DFT results

H_i near the interfaces of ZrO<sub>2</sub> with a SiO<sub>2</sub> interlayer on Si(001), 1.0 Å into the amorphous ZrO2 from interface 3, the second interface of SiO2 with ZrO2, bonded to 1 O at charge +1, bonded to 2 Zr at charge -1, Fermi level at the VBM of Si, against H2 molecules by HSE06 (remark: one site in one model; not converged with the cell's size; its depth differs with its charge; not checked against measurements) => defect formation energy in charge state -1 0.84 eV
HCO/Mo<sub>5</sub>Si<sub>3</sub>(110) (Si-terminated) by optB88-vdW//rev-vdW-DF2 (remark: the same calculation in rev-vdW-DF2 missed its lab check) => E<sub>form</sub> (ref. CH<sub>4</sub>(g), H<sub>2</sub>O(g), H<sub>2</sub>(g)) 1.15 eV